Computed values

NbTi6Hf (space group Amm2) by DFT-r2SCAN → states at Fermi level with spin-orbit coupling 1.01 per eV per atom, cohesive energy with spin-orbit coupling 4.96 eV/atom